DFT results

When TlFeO(CO₃) (Pnma) is calculated with HSE06, the calculated minimum direct band gap is 2.60 eV and the ρ is 5.97 g/cc.